{"formula": "Si-site Al at the commensurate B20 CoSi(001)/TiN(111) heterointerface, Ti-terminated on the TiN side", "case": "solute on the most compressed Si site, one per 1.15 nm², 6:15 cell match, 0° rotation, TiN strain 1.5% and -2.4%", "xc": "r2SCAN meta-GGA", "remark": "not checked against measurements; an idealized interface, with no sites tried inside the TiN; the host has moments that may be an artifact; the interface was relaxed in a higher electronic state", "segregation energy relative to a substitutional site in bulk CoSi (negative = favorable segregation) [eV]": 0.09}